DFT results

Q: What does BEEF-vdW give for Au8Ag3In2 in Cmmm, No. 65 (remark: doubtful)?
A: The DOS within ~0.4 eV of E_F is 0.318 states/eV per atom.

Task: estimate the vdW-DF2 result for W2Pd in P4/nmm, No. 129.
Answer: DOS within ~0.4 eV of E_F 0.837 states/eV per atom

Q: What does HSE06 give for a neutral Ti monovacancy (next to 2 Ge, 8 Si and 4 Ti) in Ti3VGeSi7 in P2, No. 3 (36-atom simulation cell)?
A: The DOS within ~0.4 eV of E_F is 0.318 states/eV per atom.

Task: estimate the r2SCAN+SOC result for a neutral Bi antisite on the Ga site (5-fold site) in Sr2Pt4Ga3Bi in C222, No. 21 (30-atom simulation cell).
Answer: DOS within ~0.4 eV of E_F 0.423 states/eV per atom

Q: What does r2SCAN give for Sn3Si5Ge8 in R3m, No. 160?
A: The DOS within ~0.4 eV of E_F is 0.048 states/eV per atom.

Q: What does r2SCAN give for Ru substituting for Al in Pt3Al in I4/mcm (1 in 8)?
A: The DOS within ~0.4 eV of E_F is 0.598 states/eV per atom, the near-E_F spin polarization is 7.67 %, the net spin magnetisation per cell is 4.482 Bohr magnetons and the highest spin moment of any atom is 2.379 Bohr magnetons.

Q: What does LDA give for a neutral Cu vacancy (site 3 of 3) in NiCu3 in C2/m (32-atom cell)?
A: The DOS within ~0.4 eV of E_F is 0.570 states/eV per atom.

Q: What does r2SCAN give for a neutral Ti antisite on the Zn site in TiPtNiZn in I-4m2, No. 119 (32-atom simulation cell) (remark: doubtful: the average over energy may be far from the value at the Fermi level itself, and can even change the other way)?
A: The DOS within ~0.4 eV of E_F is 0.586 states/eV per atom.

Task: estimate the HISS result for a neutral Al monovacancy (next to 6 Al and 6 Cr) in TiCrAlC in P-6m2, No. 187 (32-atom simulation cell).
Answer: DOS within ~0.4 eV of E_F 0.215 states/eV per atom, near-E_F spin polarization -11.92 %, net spin magnetisation per cell 16.87 Bohr magnetons and highest spin moment of any atom 2.492 Bohr magnetons

Task: estimate the HISS result for Pd3CuAgSb in Pm, No. 6.
Answer: DOS within ~0.4 eV of E_F 0.262 states/eV per atom

Task: estimate the HSE06 result for Ni3AuSn6 in C2/m.
Answer: DOS within ~0.4 eV of E_F 0.305 states/eV per atom

Q: What does AM05 give for a neutral Pt vacancy (next to 6 Cu and 6 Pt) in Pt3Cu2 in P4/m (30-atom cell)?
A: The DOS within ~0.4 eV of E_F is 0.947 states/eV per atom.